Computed values

Compound & Symmetry & System & Method & Lowest optical phonon frequency at Γ (imaginary shown as negative) [cm⁻¹] \\
\hline
tetragonal BeAg2SnTe4 & I-42m & under +2.25% shear between [100] and [001] & r2SCAN & 37.89 \\